Calculated properties

The band of the Si-O stretch of O bonded to two In and Si (one mode per cell) at the reacting site after the step O-H* + SiMe3(NMe2) → O-SiMe3* + HNMe2 on hydroxylated bixbyite In2O3(111), with 3.4 bridging OH per nm² (1.8 nm² cell) was studied in PBEsol (remark: not checked against measurements; the product may have lower forms; rough, from few k-points), where its integrated IR absorption intensity per cell, summed over both in-plane polarisations equals 110 km/mol.